First-principles data

1. C dangling bond back-bonded to three Si atoms near the interface of SiO₂ on the polar faces of 4H-SiC (model 4), 0.8 Å into the 4H-SiC from interface 2, the C face, (000-1), of 4H-SiC against SiO2, total charge 0, reaction: C• + H2 → C-H + H: HISS (remark: one path at one site in one model; the same calculation in HSE06 missed its lab check) forward activation energy 0.19 eV
2. O vacancy near the amorphous SiO₂/amorphous InGaZnO₄ interface (model 2), 1.8 Å into the amorphous SiO2 from interface 1, total charge 0, reaction: Si-Si + HCl → Si-Cl + H-Si: HISS (remark: one path at one site in one model; may include a change elsewhere in the stack; not checked against measurements) forward activation energy 0.45 eV, activation energy of the reverse reaction 4.02 eV, reaction energy, ΔE -3.57 eV
3. regular Si-N bond near the interface of nitrided SiO2 on Si(001), 1.5 Å into the amorphous SiO2 from interface 1, total charge 0, reaction: Si-N + H2 → Si-H + H-N: RPBE (remark: one path at one site in one model; may include a change elsewhere in the stack; the reactants have a lower arrangement; not checked against measurements) forward activation energy 1.86 eV, reaction energy, ΔE 0.13 eV